fcc Rh bicrystal boundary of Σ3 asymmetric tilt type, (22-1)∥(001), tilt axis [1-10] by r2SCAN → nearest-neighbour Rh–Rh spacing (minimum) 2.57 Å